DFT results

Task: estimate the r2SCAN result for TaMo$_2$Te$_5$I [Pmmn].
Answer: ρ 7.60 g/cm³, decomposition energy (negative if stable) 47 meV atom⁻¹ and atomization energy per atom 3.86 eV atom⁻¹

Task: estimate the r2SCAN+rVV10, against HSE06's band edges result for tellurium-site antimony ($\mathrm{Sb_{Te}}$) in LiMg$_2$InTe$_4$ [Pmn2$_1$].
Answer: acceptor energy level E$_A$ measured from the top of the valence band 1.35 eV, acceptor-related photoluminescence band maximum ħω_max 0.93 eV and classical carrier capture barrier ΔE$_b$ 0.61 eV